{"compound": "low-density a-InGaZnO4 model with ρ = 4.75 g·cm⁻³", "system": "Zn atom (bonded to 3 O at 1.84 to 1.96 Å), defect-free quenched configuration #7", "method": "r2SCAN with semicore states", "remark": "such values missed their lab check; a learned potential made the glass", "⁶⁷Zn quadrupole coupling constant (C_Q) [MHz]": 54.4}